[HSE06 on r2SCAN geometries] InGaZnO4 in a low-density amorphous state at 4.75 g/cm³, O atom (bonded to 1 In, 1 Ga and 1 Zn at 1.83 to 2.12 Å), defect-free, quenched sample 1 (remark: such values missed their lab check; a learned potential made the glass; the sign means little, as η is near 1): ¹⁷O NMR quadrupolar coupling parameter C_Q = -5.46 MHz